When monoclinic MnBPb (P21/m) (spins up-up-down-down) is calculated with HSE06, the density of states N(E) averaged over approximately E_F ± 0.4 eV is 0.409 states/eV per atom and the largest on-site spin moment is 3.365 μB. We ran MACE-MPA-0 (machine-learned potential) on monoclinic Cu8PtCo2 (C2/m) and found that its cell volume per atom is 12.2 Å3/atom. We ran WC on tetragonal HfScP (P4/nmm) and found that its calculated energy band gap is 0.00 eV. We ran LDA on monoclinic ordered YSn0.75Si1.25 (C2) and found that its calculated energy band gap is 0.00 eV.